Calculated properties

Task: estimate the r2SCAN result for Ni8Si (I4/mmm).
Answer: lowest plasmon 17.24 eV

Q: What does r2SCAN give for AlFeTi (Cmcm, orthorhombic)?
A: The spin wave stiffness is 659 meV Å² and the exchange stiffness is 8.2 pJ/m.

Task: estimate the HSE06+SOC result for free holes in Mo2PbTl2O8 (R-3m, rhombohedral).
Answer: Seebeck coefficient at 300 K (doping 1e+18 per cm³) 712 μV/K, Seebeck coefficient at 300 K (doping 1e+19 per cm³) 514 μV/K, Seebeck coefficient at 300 K (doping 1e+20 per cm³) 317 μV/K and Seebeck coefficient at 300 K (doping 1e+21 per cm³) 131 μV/K

Task: estimate the r2SCAN result for Li2IrO3 (lithium iridate) (P-1, triclinic).
Answer: net magnetic moment 0.00 μB per atom